[MS2] ScSeH (P-6m2, hexagonal), cell parameters taken from ScSH: theoretical smallest direct gap = 1.033 eV
[r²SCAN] Mg3Sn2Se5 (R-3m): theoretical smallest direct gap = 1.106 eV
[PET-MAD-S 1.6 (machine-learned potential)] C3Si7 (Imm2, orthorhombic) (remark: without LO-TO splitting): highest zone-center phonon frequency = 880 cm⁻¹
[GGA-PBEsol] InTlCs2Te2 (Pm, monoclinic): mean electronic relative permittivity = 7.438, long-wavelength refractive index (mean over directions) = 2.727
[SevenNet-l3i5 (machine-learned potential)] Rh3Nb2W (P4/mmm, tetragonal): bulk modulus = 243 GPa
[r²SCAN] V2YLaO8 (I-4, tetragonal), (100)-plane biaxial strain: -1%: volume = 13 Å³ per atom
[PET-OMAD-S+D3(BJ) (machine-learned potential)] Sn3GeO8 (Immm, orthorhombic): volume = 11 Å³ per atom
[r²SCAN] GaTiB (P-6m2, hexagonal): volume = 12 Å³ per atom